Calculated properties

| Crystal | Space group | Functional | Result |
|---|---|---|---|
| inverse Heusler Fe₂RuSi | - | DFT-r2SCAN | elastic stiffness constant C11 313 GPa; elastic stiffness constant C12 189 GPa; elastic stiffness constant C44 127 GPa |
| BaMgZn | P-62m | DFT-r2SCAN | elastic stiffness constant C11 30.7 GPa; elastic stiffness constant C12 18.6 GPa; elastic stiffness constant C13 22.1 GPa; elastic stiffness constant C33 38.4 GPa; elastic stiffness constant C44 18.7 GPa |
| SrCa₂MoO₆ | P2₁/c, No. 14 | DFT-r2SCAN | elastic stiffness constant C46 -2.3 GPa |
| NbMo₂B₄ | Immm, No. 71 | DFT-r2SCAN | elastic stiffness constant C44 238 GPa; elastic stiffness constant C55 230 GPa; elastic stiffness constant C66 255 GPa |